{"formula": "Br-adsorbed NiSi(010) (10.6 atoms/nm² on the bare surface, Pnma setting with b shortest)", "case": "reaction 1/2 Br2(g) → Br(surface), 1.13 nm² cell", "xc": "r2SCAN+rVV10", "remark": "not checked against measurements; a rebuilt layer, which a real surface needn't reach; the starting surface has a lower form", "mean energy change of the reaction on going from zero to this coverage [eV]": -1.64, "mean differential reaction energy over the coverage step from 7.1 per nm² to this coverage [eV]": -1.12}